Formula  Symmetry  System  Theory  Remark  Result
hexagonal Sc2GeTe  #194  uniaxial strain ∥ [11-20]: +3.6%  PBEsol  -  min. optical phonon freq. at Γ (imag. as negative) 76.85 cm^-1
rhombohedral Ba3As2O8  #166  same cell size and shape as Ba3Ta2O8  r²SCAN  -  min. optical phonon freq. at Γ (imag. as negative) 30.21 cm^-1; average ε_∞ 3.147; direction-averaged n(0) 1.774; birefringence n_∥ − n_⊥ relative to the optic axis 0.017
tetragonal Rb2CdF2Cl2  #139  -  AM05  -  cell volume per atom 24 A^3/atom
hexagonal Nb4Li3  #191  -  r2SCAN+rVV10  doubtful  density of electronic states g(E) within roughly 0.2 eV on either side of the Fermi level 1.000 states/eV per atom